Calculated properties

A Zn atom (bonded to 5 O at 1.99 to 2.21 Å) in a-InGaZnO₄ (cooling rate 270 K/ps) (sample 2, generated by quenching, no defect introduced) was studied in r2SCAN (remark: such values missed their lab check; a learned potential made the glass), where its ⁶⁷Zn quadrupolar coupling constant C_Q equals -18.7 MHz and its EFG asymmetry parameter η equals 0.69.